{"formula": "monoclinic Sc2In2GaN5(1 0 0) surface", "sg": "C2/m, #12", "case": "9.2 Å film", "xc": "BLYP", "WF [eV]": 4.59}